Calculated properties

Al5Mn3 (1 1 4) (I4/mmm, tetragonal) was studied in r²SCAN, where its workfunction equals 4.46 eV.

RhCa2O4 (Cmce, orthorhombic) was studied in r²SCAN, where its mass per unit volume equals 4.74 g/cm^3, its energy above the convex hull of competing phases equals 49 meV/atom, its atomisation energy per atom equals 5.23 eV per atom and its DOS at the Fermi level equals 0.41 per eV per atom.